Calculated properties

the gas-phase reaction Al(CH3CH(CH2)CH3)F2 → Al(CH3)F2 + CH3CHCH2 was studied in CCSD(T)//PBE0-D3(BJ) (remark: the same calculation in ωB97M-V missed its lab check on main-group barriers), where its activation enthalpy ΔH‡ at 298 K, one step equals 160.0 kJ mol⁻¹.
the gas-phase reaction SiH2Cl2 → SiCl2 + H2 was studied in r2SCAN-D4//PBE0-D3(BJ) (remark: the same calculation in ωB97M-V missed its lab check), where its ΔH‡_298K for a single step equals 290.0 kJ mol⁻¹.
Within PBE0-D3(BJ)//ωB97X-D3(BJ), the gas-phase reaction Si(OCH3)3(CH2CH2CH3) + B(OH)(OSiH3)2 → Si(OCH3)2(CH2CH2CH3)(OB(OSiH3)2) + CH3OH (second reactant: a molecular model of boron's hydroxyl; surface modeled: silica) (remark: not checked against measurements) is found to have an activation enthalpy ΔH‡ at 298 K for the singlet pathway from isolated reactants of 78.9 kJ mol⁻¹.
the gas-phase reaction Pt(MeCp)(CH3)3 → Pt(MeCp)(CH3) + C2H6 was studied in CCSD(T)//PBE0-D3(BJ) (remark: the same calculation in ωB97M-V missed its lab check on main-group barriers), where its activation enthalpy ΔH‡ at 298 K, one step equals 198.5 kJ mol⁻¹.
the gas-phase oxidative addition RhCl(CO) + H2 → RhH2Cl(CO) was studied in ωB97M-V//ωB97X-D3(BJ) (remark: this method missed its lab check on activation energies), where its TS enthalpy relative to isolated reactants (triplet surface, T = 298 K) equals 127.8 kJ mol⁻¹.
the gas-phase reaction AsH3 + NH3 → AsH2(NH2) + H2 was studied in ωB97M-V//PBE0-D3(BJ) (remark: not checked against measurements; the barrier from the reactants' complex may be much higher), where its one-step enthalpic barrier at 298 K, measured from the isolated reactants equals 243.7 kJ mol⁻¹, its apparent Gibbs free energy barrier of the single step at 298 K and 1 bar, relative to infinitely separated reactants equals 284 kJ mol⁻¹, its apparent Gibbs free energy barrier of the single step at 500 K and 1 bar, relative to infinitely separated reactants equals 311 kJ mol⁻¹ and its apparent Gibbs free energy barrier of the single step at 700 K and 1 bar, relative to infinitely separated reactants equals 337 kJ mol⁻¹.
Within PBE0-D3(BJ)//ωB97X-D3(BJ), the gas-phase reaction WF6 + SiH(OSiH3)3 → WHF5 + SiF(OSiH3)3 (second reactant: a molecular model of a hydride; surface modeled: silica) (remark: not checked against measurements) is found to have an activation enthalpy ΔH‡ at 298 K for the singlet pathway from isolated reactants of 89.6 kJ mol⁻¹.
the gas-phase reaction Zn(NEtMe)2 → Zn(NHMe)(NEtMe) + C2H4 was studied in ωB97M-V//PBE0-D3(BJ) (remark: not checked against measurements), where its ΔH‡_298K for a single step equals 267.6 kJ mol⁻¹, its single-step barrier height in Gibbs free energy at 298 K and 1 bar equals 267 kJ mol⁻¹, its single-step barrier height in Gibbs free energy at 500 K and 1 bar equals 266 kJ mol⁻¹ and its single-step barrier height in Gibbs free energy at 700 K and 1 bar equals 265 kJ mol⁻¹.
the gas-phase reaction SnH3(OiPr) → SnH3(OH) + propene was studied in CCSD(T)//PBE0-D3(BJ) (remark: not checked against measurements), where its ΔH‡_298K for a single step equals 254.4 kJ mol⁻¹.
Within ωB97M-V//ωB97X-D3(BJ), the gas-phase reaction of Mo(C6H6)(CO)2 with NH3 giving the oxidative-addition product MoH(C6H6)(NH2)(CO)2 (remark: this method missed its lab check on activation energies) is found to have an activation enthalpy ΔH‡ at 298 K for the singlet pathway from isolated reactants of 43.0 kJ mol⁻¹.
Within r2SCAN+rVV10//PBE0-D3(BJ), the gas-phase reaction Zn(N(CH3)2)(C2H5) → ZnH(C2H5) + CH3NCH2 (remark: the same calculation in ωB97M-V missed its lab check on main-group barriers) is found to have an activation enthalpy ΔH‡ at 298 K, one step of 155.3 kJ mol⁻¹.
Within CCSD(T)//PBE0-D3(BJ), the gas-phase reaction TeH(hmds) → Te + SiMe3(NHSiMe3) (hmds: bis(trimethylsilyl)amido) (remark: not checked against measurements; the products need a change of spin) is found to have a ΔH‡_298K for a single step of 135.0 kJ mol⁻¹.
the gas-phase reaction Ru(C2H5)Cp(CO) + Si(OH)(OSiH3)3 → RuH(OSi(OSiH3)3)(C2H5)Cp(CO) (second reactant: a molecular model of a lone silanol; surface modeled: silica) was studied in PBE0-D3(BJ)//ωB97X-D3(BJ) (remark: not checked against measurements), where its activation enthalpy ΔH‡ at 298 K for the singlet pathway from isolated reactants equals 61.7 kJ mol⁻¹.
Within ωB97M-V//PBE0-D3(BJ), the gas-phase reaction Bi(NMe2)3 + HF → BiF(NMe2)2 + HNMe2 (remark: not checked against measurements; the reactants first form a complex; the barrier from the reactants' complex may be much higher) is found to have a one-step enthalpic barrier at 298 K, measured from the isolated reactants of -62.8 kJ mol⁻¹, an apparent Gibbs free energy barrier of the single step at 298 K and 1 bar, relative to infinitely separated reactants of -20 kJ mol⁻¹, an apparent Gibbs free energy barrier of the single step at 500 K and 1 bar, relative to infinitely separated reactants of 10 kJ mol⁻¹ and an apparent Gibbs free energy barrier of the single step at 700 K and 1 bar, relative to infinitely separated reactants of 40 kJ mol⁻¹.
Within PBE0-D3(BJ)//ωB97M-V, the gas-phase reaction Al(Me-amd)(CH3)2 → AlH(CH3)2 + CH3NC(CH3)NCH2 (Me-amd: N,N'-dimethylacetamidinate) (remark: the same calculation in ωB97M-V missed its lab check on main-group barriers; the saddle lies below the separated products; a bond opens before this saddle, over an unknown barrier) is found to have an activation enthalpy ΔH‡ at 298 K, one step of 198.7 kJ mol⁻¹.
Within r2SCAN-D4//ωB97X-D3(BJ), the gas-phase oxidative addition RhCp + CH3CH2I → Rh(C2H5)CpI (remark: the same calculation in ωB97M-V missed its lab check on activation energies; backside and radical paths weren't searched) is found to have a TS enthalpy relative to isolated reactants (triplet surface, T = 298 K) of -90.9 kJ mol⁻¹.
Within CCSD(T)//PBE0-D3(BJ), the gas-phase reaction InMe2(OMe) → InHMe2 + HCHO (remark: not checked against measurements; the saddle lies below the separated products) is found to have a ΔH‡_298K for a single step of 126.7 kJ mol⁻¹.
the gas-phase reaction W(NMe2)6 + H2O → W(NMe2)5(OH) + HNMe2 was studied in ωB97M(2)//PBE0-D3(BJ) (remark: not checked against measurements; the barrier from the reactants' complex may be much higher), where its one-step enthalpic barrier at 298 K, measured from the isolated reactants equals 191.6 kJ mol⁻¹.
Within PBE0-D3(BJ)//ωB97X-D3(BJ), the gas-phase conversion of TiI4 to Ti(HCOO)I3 via protonolysis by HCOOH with release of HI (remark: the same calculation in ωB97M-V missed its lab check on activation energies; the saddle lies below the separated products) is found to have an activation enthalpy ΔH‡ at 298 K for the singlet pathway from isolated reactants of 21.6 kJ mol⁻¹.
the gas-phase reaction TeEt2 + HF → TeEtF + C2H6 was studied in PBE0-D3(BJ) (remark: not checked against measurements; the barrier from the reactants' complex may be much higher), where its one-step enthalpic barrier at 298 K, measured from the isolated reactants equals 201.4 kJ mol⁻¹ and its entropy of the transition state relative to the separated reactants at 298 K and 1 bar, single step equals -136 J/(mol K).
Within optB88-vdW//PBE0-D3(BJ), the gas-phase reaction Ti(N(CH3)2)2Cl2 → TiH(N(CH3)2)Cl2 + CH3NCH2 (remark: the same calculation in ωB97M-V missed its lab check on main-group barriers; the saddle lies below the separated products) is found to have an activation enthalpy ΔH‡ at 298 K, one step of 190.8 kJ mol⁻¹.
Within r2SCAN-D4//PBE0-D3(BJ), the gas-phase reaction B(NiPr2)3 → B(NHiPr)(NiPr2)2 + propene (remark: not checked against measurements) is found to have a ΔH‡_298K for a single step of 279.5 kJ mol⁻¹.
Within r2SCAN-D4//ωB97X-D3(BJ), the gas-phase protolysis MoO2Br2 + (CH3)2NNH2 → MoO2(CH3N(CH3)NH)Br + HBr (remark: the same calculation in ωB97M-V missed its lab check on activation energies; the saddle lies below the separated products) is found to have an activation enthalpy ΔH‡ at 298 K for the singlet pathway from isolated reactants of -1.6 kJ mol⁻¹.
Within r2SCAN-D4//PBE0-D3(BJ), the gas-phase reaction TiCp(OtBu)3 → TiCp(OH)(OtBu)2 + Me2C=CH2 (remark: not checked against measurements) is found to have a ΔH‡_298K for a single step of 207.5 kJ mol⁻¹.
Within CCSD(T)//ωB97M-V, the gas-phase reaction Si2H6 → SiH4 + SiH2 (remark: the same calculation in ωB97M-V missed its lab check on main-group barriers; the saddle lies below the separated products) is found to have an activation enthalpy ΔH‡ at 298 K, one step of 181.6 kJ mol⁻¹.
the gas-phase reaction TaBr5 + H2S → TaBr4(SH) + HBr was studied in CCSD(T)//PBE0-D3(BJ) (remark: not checked against measurements; the barrier from the reactants' complex may be much higher), where its one-step enthalpic barrier at 298 K, measured from the isolated reactants equals 25.1 kJ mol⁻¹.
the homogeneous gas-phase silylation step CoCl2 + SiH4 → Co(SiH3)Cl + HCl was studied in PW6B95-D3(BJ)//ωB97X-D3(BJ) (remark: not checked against measurements; the saddle lies below the separated products), where its enthalpy of activation at 298 K relative to the separated reactants on the quartet path equals 121.1 kJ mol⁻¹.
the gas-phase reaction Al(iPr-amd)Cl2 → Al(CH3)Cl2 + CH3CH(CH3)NCNCH(CH3)CH3 (iPr-amd: N,N'-diisopropylacetamidinate) was studied in PBE0-D3(BJ) (remark: the same calculation in ωB97M-V missed its lab check on main-group barriers; the saddle lies below the separated products; a bond opens before this saddle, over an unknown barrier), where its activation enthalpy ΔH‡ at 298 K, one step equals 248.1 kJ mol⁻¹ and its activation entropy at 298 K and 1 bar (one step) equals 6 J/(mol K).
Within PBE0-D3(BJ)//ωB97X-D3(BJ), the gas-phase conversion of ZrF4 to ZrF3I via protonolysis by HI with release of HF (remark: the same calculation in ωB97M-V missed its lab check on activation energies; the saddle lies below the separated products) is found to have an activation enthalpy ΔH‡ at 298 K for the singlet pathway from isolated reactants of 23.1 kJ mol⁻¹.
Within ωB97M-V//PBE0-D3(BJ), the gas-phase reaction ZrCl4 + H2S → ZrCl3(SH) + HCl (remark: not checked against measurements; the saddle lies below the separated products; the barrier from the reactants' complex may be much higher) is found to have a one-step enthalpic barrier at 298 K, measured from the isolated reactants of 65.2 kJ mol⁻¹, an apparent Gibbs free energy barrier of the single step at 298 K and 1 bar, relative to infinitely separated reactants of 105 kJ mol⁻¹, an apparent Gibbs free energy barrier of the single step at 500 K and 1 bar, relative to infinitely separated reactants of 132 kJ mol⁻¹ and an apparent Gibbs free energy barrier of the single step at 700 K and 1 bar, relative to infinitely separated reactants of 159 kJ mol⁻¹.
Within r2SCAN-D4//ωB97M-V, the gas-phase reaction Sc(acac)3 → Sc(acac)2(CH3) + CH3C(O)CHCO (acac: acetylacetonate) (remark: the same calculation in ωB97M-V missed its lab check on main-group barriers; the saddle lies below the separated products; a bond opens before this saddle, over an unknown barrier) is found to have an activation enthalpy ΔH‡ at 298 K, one step of 296.7 kJ mol⁻¹.
the gas-phase reaction Al(N(CH3)2)2(CH3O) → AlH(N(CH3)2)2 + HCHO was studied in r2SCAN+rVV10//PBE0-D3(BJ) (remark: the same calculation in ωB97M-V missed its lab check on main-group barriers; the saddle lies below the separated products), where its activation enthalpy ΔH‡ at 298 K, one step equals 198.8 kJ mol⁻¹.